Computed values

Within LDA, a bilayer of PtSSe (S-Pt-Se from the bottom) on PtSSe (Se-Pt-S from the bottom) midway between AcB CaB and AcB AbC stacking (stacking written from the bottom layer up, anion sites capitalized) (remark: not checked against measurements) is found to have an energy relative to AcB CaB stacking of 33.68 meV per unit cell and a distance from the top atomic plane of the lower layer to the bottom atomic plane of the upper layer of 2.671 angstrom.

Substitutional In on the Ru site in cubic RuAl (ruthenium aluminide) (Pm$\bar{3}$m) was studied in r²SCAN, where its q$_{Bader}$(In) equals -0.32 e, its In magnetic moment equals 0 Bohr magnetons, its Ω$_{rel}$ equals 7.8 Å³, its minimum In-Al distance equals 2.77 angstrom and its minimum In-Ru distance equals 2.90 angstrom.